First-principles data

Task: estimate the RPBE on rescaled r2SCAN geometries result for interstitial C in RuTi (Pm3̄m) (in equilibrium with CH₄ and H₂ at 1 bar each, compound phases excluded) (remark: not checked against measurements).
Answer: log₁₀ solubility of C (C/host atomic ratio) at 100 °C -26.3, log₁₀ solubility of C (C/host atomic ratio) at 400 °C -12.2 and log₁₀ solubility of C (C/host atomic ratio) at 800 °C -5.4